DFT results

## bare Ru(0001), reaction [C6H5N]H* + Hf(NEtMe)4 → [C6H5N]Hf(NEtMe)3* + HNEtMe (Hf(NEtMe)4 = tetrakis(ethylmethylamido)hafnium) at a full inhibitor layer of aniline (bound by aniline → C6H6N* + ½ H2; 1.9 per nm²), 1.57 nm² cell, gas at 10 Pa
transition-state theory on r²SCAN+rVV10 results
remark: not checked against measurements; with estimated vibrations
Arrhenius activation energy referenced to the adsorbed state at 250 °C: 0.37 eV
log10 of the frequency factor for reaction of the adsorbed molecule in s⁻¹ at 250 °C: 9.7
log10 of the first-order rate constant for reaction of the adsorbed species, in s⁻¹, at 250 °C: 6.2
log10 of the backward rate constant (s⁻¹) at 250 °C: 3.8
Arrhenius activation energy for product desorption into the gas phase at 250 °C: 0.74 eV
log10 of the pre-exponential factor for product desorption in s⁻¹ at 250 °C: 16.1

## β-Si3N4(0001) with 6.0 OH/nm² and 6.0 NH/nm², reaction O-H* + Hf(NMe2)4 → O-Hf(NMe2)3* + HNMe2 (Hf(NMe2)4 = tetrakis(dimethylamido)hafnium) at a full inhibitor layer of (dimethylamino)trimethylsilane (bound by SiMe3(NMe2) + H* → SiC3H9* + C2H7N; 2.0 per nm²), lateral cell area 1.50 nm², under 10 Pa of gas
transition-state theory on HSE06-D3(BJ)//r²SCAN+rVV10 results
remark: not checked against measurements; from a constrained structure, not a true saddle; the slab has a lower form; with estimated vibrations
Arrhenius activation energy referenced to the adsorbed state at 250 °C: 1.27 eV
log10 of the first-order rate constant for reaction of the adsorbed species, in s⁻¹, at 250 °C: 0.1
log10 of the backward rate constant (s⁻¹) at 250 °C: 11.4
log10 γ (γ = reaction probability per collision) at 250 °C: -14.3

## amorphous SiO2 with 4.1 OH/nm², reaction [C4H12NSi]* + Ru(acac)2(CO)2 → [C4H12NSi]Ru(acac)2(CO)* + CO (Ru(acac)2(CO)2 = bis(acetylacetonato)dicarbonylruthenium) at a full inhibitor layer of bis(dimethylamino)dimethylsilane (bound by SiMe2(NMe2)2 + H* → SiC4H12N* + C2H7N; 2.1 per nm²), lateral cell area 1.45 nm², under 10 Pa of gas
transition-state theory on rev-vdW-DF2//r²SCAN+rVV10 results
remark: not checked against measurements; one patch of a glass that a learned potential made; the slab has a lower form; with estimated vibrations
Arrhenius activation energy referenced to the adsorbed state at 250 °C: 2.26 eV
log10 of the first-order rate constant for reaction of the adsorbed species, in s⁻¹, at 250 °C: -10.8
log10 of the backward rate constant (s⁻¹) at 250 °C: 0.7
log10 γ (γ = reaction probability per collision) at 250 °C: -23.4

## H-passivated Si(110) with a single H bonded to every outermost Si atom, reaction Si-H* + aniline → Si-NHPh* + H2, lateral cell area 1.25 nm², under 10 Pa of gas
transition-state theory on HSE06-D3(BJ)//r²SCAN+rVV10 results
remark: r2SCAN+rVV10 missed its lab check on sticking probabilities; with estimated vibrations
Arrhenius activation energy referenced to the adsorbed state at 250 °C: 2.08 eV
log10 of the first-order rate constant for reaction of the adsorbed species, in s⁻¹, at 250 °C: -8.6
log10 of the backward rate constant (s⁻¹) at 250 °C: -7.2
log10 γ (γ = reaction probability per collision) at 250 °C: -20.6

## Cu2O(100) with 5.6 bridging OH per nm² (a model of copper's native oxide), reaction Ru(tmm)(CO)3 → Ru(tmm)(CO)2* + CO (Ru(tmm)(CO)3 = tricarbonyl(trimethylenemethane)ruthenium) at a full inhibitor layer of 3-hexyne (bound by hexyne + H* → C6H11*; 2.8 per nm²), 1.43 nm² cell, gas at 10 Pa
transition-state theory on rev-vdW-DF2//r²SCAN+rVV10 results
remark: not checked against measurements; a higher saddle may lie on the way; an unconfirmed saddle; with estimated vibrations
Arrhenius activation energy referenced to the adsorbed state at 250 °C: 2.81 eV
log10 of the first-order rate constant for reaction of the adsorbed species, in s⁻¹, at 250 °C: -14.7
log10 of the backward rate constant (s⁻¹) at 250 °C: 12.7
log10 γ (γ = reaction probability per collision) at 250 °C: -29.3

## amorphous Al2O3 with 7.2 OH/nm², reaction [C4H12NSi]* + Mo(C6H6)2 → [C4H12NSi]Mo(C6H6)* + C6H6 at a full inhibitor layer of bis(dimethylamino)dimethylsilane (bound by SiMe2(NMe2)2 + H* → SiC4H12N* + C2H7N; 1.8 per nm²), lateral cell area 1.11 nm², under 10 Pa of gas
transition-state theory on optB88-vdW//r²SCAN+rVV10 results
remark: not checked against measurements; from a constrained structure, not a true saddle; one patch of a glass that a learned potential made; the slab has a lower form; the true top may be higher; with estimated vibrations
Arrhenius activation energy referenced to the adsorbed state at 250 °C: 2.25 eV
log10 of the first-order rate constant for reaction of the adsorbed species, in s⁻¹, at 250 °C: -8.2

## monoclinic ZrO2(-111), hydroxylated (4.5 bridging OH per nm²), reaction O-H* + MoCl5 → O-MoCl4* + HCl at a full inhibitor layer of acetic acid (bound by AcOH + OH* → C2H3O2* + H2O; 4.5 per nm²), less one molecule per cell,, lateral cell area 1.33 nm², under 10 Pa of gas
transition-state theory on optB88-vdW//r²SCAN+rVV10 results
remark: not checked against measurements; an unconfirmed saddle; with estimated vibrations
Arrhenius activation energy referenced to the adsorbed state at 400 °C: 0.73 eV
log10 of the first-order rate constant for reaction of the adsorbed species, in s⁻¹, at 400 °C: 8.1
log10 of the backward rate constant (s⁻¹) at 400 °C: 5.5
log10 γ (γ = reaction probability per collision) at 400 °C: -2.2

## pristine W(110), reaction Mo(PhEt)2 → C16H19Mo* + H* (by C-H scission; Mo(PhEt)2 = bis(ethylbenzene)molybdenum) at a full inhibitor layer of pyridine (bound by pyridine → C5H4N* + ½ H2; 4.7 per nm²), lateral cell area 1.48 nm², under 10 Pa of gas
transition-state theory on optB88-vdW//r²SCAN+rVV10 results
remark: not checked against measurements; the inhibitors move aside, over an unknown barrier; with estimated vibrations
Arrhenius activation energy referenced to the adsorbed state at 250 °C: 1.80 eV
log10 of the first-order rate constant for reaction of the adsorbed species, in s⁻¹, at 250 °C: -5.7
log10 of the backward rate constant (s⁻¹) at 250 °C: 9.2

## bare Mo(110), reaction phenol → OPh* + H* (by O-H scission), 1.12 nm² cell, gas at 10 Pa
transition-state theory on optB88-vdW//r²SCAN+rVV10 results
remark: r2SCAN+rVV10 missed its lab check on sticking probabilities
Arrhenius activation energy referenced to the adsorbed state at 250 °C: 0.21 eV
log10 of the first-order rate constant for reaction of the adsorbed species, in s⁻¹, at 250 °C: 10.8
log10 of the backward rate constant (s⁻¹) at 250 °C: -0.9
log10 γ (γ = reaction probability per collision) at 250 °C: 0.0

## amorphous Ta2O5 with 4.7 OH/nm², reaction O-H* + Ru(dmpd)2 → O-Ru(dmpd)* + Hdmpd (Ru(dmpd)2 = bis(2,4-dimethylpentadienyl)ruthenium), lateral cell area 1.27 nm², under 10 Pa of gas
transition-state theory on r²SCAN+rVV10 results
remark: this method missed its lab check on sticking probabilities; a higher saddle may lie on the way; an upper limit; one patch of a glass that a learned potential made; the slab has a lower form
Arrhenius activation energy referenced to the adsorbed state at 250 °C: 0.48 eV
log10 of the frequency factor for reaction of the adsorbed molecule in s⁻¹ at 250 °C: 12.5
log10 of the first-order rate constant for reaction of the adsorbed species, in s⁻¹, at 250 °C: 8.0
log10 γ (γ = reaction probability per collision) at 250 °C: -0.2

## pristine Pt(111), reaction C5H14NSi* + H2O → SiMe3(NMe2) + OH* at a full inhibitor layer of (dimethylamino)trimethylsilane (bound by SiMe3(NMe2) → SiC5H14N* + ½ H2; 1.8 per nm²), lateral cell area 1.67 nm², under 10 Pa of gas
transition-state theory on optB88-vdW//r²SCAN+rVV10 results
remark: r2SCAN+rVV10 missed its lab check on layers' densities and losses
Arrhenius activation energy referenced to the adsorbed state at 250 °C: 1.39 eV
log10 of the first-order rate constant for reaction of the adsorbed species, in s⁻¹, at 250 °C: -2.3
log10 of the backward rate constant (s⁻¹) at 250 °C: 5.0
Arrhenius activation energy for product desorption into the gas phase at 250 °C: 1.05 eV
log10 of the desorption rate constant of the gaseous product in s⁻¹ at 250 °C: 8.8
log10 γ (γ = reaction probability per collision) at 250 °C: -14.6

## AlN(0001) slab in which three of every four top aluminum atoms carry NH2 and the fourth carries NH3, reaction Ru(chd)(CO)3 → Ru(chd)(CO)2* + CO (Ru(chd)(CO)3 = tricarbonyl(1,3-cyclohexadiene)ruthenium), lateral cell area 1.00 nm², under 10 Pa of gas
transition-state theory on optB88-vdW//r²SCAN+rVV10 results
remark: r2SCAN+rVV10 missed its lab check on sticking probabilities; the polar slab has an unscreened field
Arrhenius activation energy referenced to the adsorbed state at 250 °C: 1.96 eV
log10 of the first-order rate constant for reaction of the adsorbed species, in s⁻¹, at 250 °C: -5.3
log10 of the backward rate constant (s⁻¹) at 250 °C: 11.8
log10 γ (γ = reaction probability per collision) at 250 °C: -17.3

## amorphous HfO2 with 6.7 OH/nm², reaction C5H13O3Si* + H2 → C5H14O3Si + H* at a full inhibitor layer of trimethoxy(propyl)silane (bound by Si(nPr)(OMe)3 + H* → SiC5H13O2* + CH4O; 2.5 per nm²), lateral cell area 1.19 nm², under 10 Pa of gas
transition-state theory on r²SCAN+rVV10 results
remark: this method missed its lab check on layers' densities and losses; a higher saddle may lie on the way; an approximate top, which may be no true saddle; an unconfirmed saddle; one patch of a glass that a learned potential made; the reference surface relaxed to a lower form; the saddle may be that of another motion; with estimated vibrations
Arrhenius activation energy referenced to the adsorbed state at 250 °C: 1.66 eV
log10 of the frequency factor for reaction of the adsorbed molecule in s⁻¹ at 250 °C: 9.7
log10 of the first-order rate constant for reaction of the adsorbed species, in s⁻¹, at 250 °C: -6.3
log10 of the backward rate constant (s⁻¹) at 250 °C: 12.8
log10 γ (γ = reaction probability per collision) at 250 °C: -20.5

## bare TiN(100) surface, reaction MoO2Cl2 → MoO2Cl* + Cl* at a full inhibitor layer of ethanethiol (bound by EtSH → C2H5S* + ½ H2; 5.0 per nm²), less one molecule per cell,, lateral cell area 1.78 nm², under 10 Pa of gas
transition-state theory on optB88-vdW//r²SCAN+rVV10 results
remark: not checked against measurements; from a constrained structure, not a true saddle; its electronic state is in doubt; the inhibitors move aside, over an unknown barrier; with estimated vibrations
Arrhenius activation energy referenced to the adsorbed state at 400 °C: 0.81 eV
log10 of the first-order rate constant for reaction of the adsorbed species, in s⁻¹, at 400 °C: 7.1
log10 of the site-normalised forward rate (s⁻¹) at 400 °C, reverse step neglected: 4.2

## pristine Cu(111), reaction [C4H9O3P]H* + RuCp2 → [C4H9O3P]Ru(C5H5)* + CpH (RuCp2 = bis(cyclopentadienyl)ruthenium) at a full inhibitor layer of butylphosphonic acid (bound by BuPO3H2 → PC4H10O3* + ½ H2; 5.4 per nm²), less one molecule per cell,, lateral cell area 1.48 nm², under 10 Pa of gas
transition-state theory on r²SCAN+rVV10 results
remark: not checked against measurements; a higher saddle may lie on the way; from a constrained structure, not a true saddle; the reference layer relaxed to a lower form; with estimated vibrations
Arrhenius activation energy referenced to the adsorbed state at 250 °C: 3.11 eV
log10 of the frequency factor for reaction of the adsorbed molecule in s⁻¹ at 250 °C: 12.7
log10 of the first-order rate constant for reaction of the adsorbed species, in s⁻¹, at 250 °C: -17.3
log10 of the backward rate constant (s⁻¹) at 250 °C: 3.8
log10 of the site-normalised forward rate (s⁻¹) at 250 °C, reverse step neglected: -25.6